First-principles data

Calculations on Sc3IrO6 (scandium iridium oxide) [R-3] with DFT-r2SCAN yield a shortest Ir–O distance of 2.05 Å and a shortest Sc–O distance of 2.06 Å.
With r2SCAN+rVV10 and r2SCAN, we obtain for the Ba-Ca-Bi compound Ba2CaBi2 [Cmc21] a maximum thickness-shear electromechanical coupling coefficient k² of 3.8 %, a largest effective e_31 of a substrate-clamped film of 0.39 C m⁻² and a highest piezoelectric harvester figure of merit of 1.1 GPa.